Simulation summary

## ScNiZn3 [#221]
r2SCAN results
free-carrier plasma energy without interband screening: 3.07 eV
lowest bulk plasmon energy: 13.39 eV
quasi-static Q_LSPR (−ε_1/ε_2) at 633 nm: 0.78
opaque-surface solar absorptance α_sol: 36 %
visible light transmittance of a 10 nm film: 36 %
mean imaginary part of the interband dielectric function from 800 to 2500 nm: 48

## Ca2InGe [Amm2]
r2SCAN results
free-carrier plasma energy without interband screening: 2.60 eV
lowest bare plasma energy over all polarisations: 1.17 eV
lowest bulk plasmon energy: 11.85 eV
onset of interband transitions: 0.41 eV
opaque-surface solar absorptance α_sol: 54 %
visible light transmittance of a 10 nm film: 27 %

## Y6Ni2Sb [#71]
r2SCAN results
free-carrier plasma energy without interband screening: 1.50 eV
lowest bare plasma energy over all polarisations: 1.42 eV
lowest bulk plasmon energy: 13.25 eV
quasi-static Q_LSPR (−ε_1/ε_2) at 633 nm: 0.03
opaque-surface solar absorptance α_sol: 46 %
visible light transmittance of a 10 nm film: 31 %

## Pt4Au5 [I4/mmm]
r2SCAN results
free-carrier plasma energy without interband screening: 6.15 eV
lowest bare plasma energy over all polarisations: 5.87 eV
quasi-static Q_LSPR (−ε_1/ε_2) at 633 nm: 0.55
opaque-surface solar absorptance α_sol: 31 %
visible light transmittance of a 10 nm film: 24 %
spectral width of the hyperbolic regime: 0.00 eV

## NiIrGaAl [P4mm]
r2SCAN results
free-carrier plasma energy without interband screening: 5.09 eV
lowest bulk plasmon energy: 20.83 eV
quasi-static Q_LSPR (−ε_1/ε_2) at 633 nm: 0.34
opaque-surface solar absorptance α_sol: 43 %
visible light transmittance of a 10 nm film: 40 %
spectral width of the hyperbolic regime: 0.00 eV

## LaPd2Ag [R-3m]
r2SCAN results
free-carrier plasma energy without interband screening: 4.84 eV
lowest bare plasma energy over all polarisations: 3.44 eV
lowest bulk plasmon energy: 8.67 eV
opaque-surface solar absorptance α_sol: 45 %
visible light transmittance of a 10 nm film: 35 %
spectral width of the hyperbolic regime: 0.00 eV

## Ag3Au4Al [#123]
r2SCAN results
free-carrier plasma energy without interband screening: 7.39 eV
lowest bare plasma energy over all polarisations: 6.96 eV
quasi-static Q_LSPR (−ε_1/ε_2) at 633 nm: 1.8
opaque-surface solar absorptance α_sol: 18 %
visible light transmittance of a 10 nm film: 35 %
spectral width of the hyperbolic regime: 0.00 eV

## CaScTiPt2 [#119]
r2SCAN results
free-carrier plasma energy without interband screening: 2.91 eV
lowest bulk plasmon energy: 11.71 eV
opaque-surface solar absorptance α_sol: 51 %
visible light transmittance of a 10 nm film: 34 %
spectral width of the hyperbolic regime: 0.00 eV
mean imaginary part of the interband dielectric function from 800 to 2500 nm: 27